DFT results

CoPtNi2Si5 [P3m1]
functional: DFT-LDA
density of states within about 0.2 eV of the Fermi level: 0.386 states/eV per atom

Al₄RhCo₂ [R3̄m]
functional: DFT-LDA
density of states within about 0.2 eV of the Fermi level: 0.608 states/eV per atom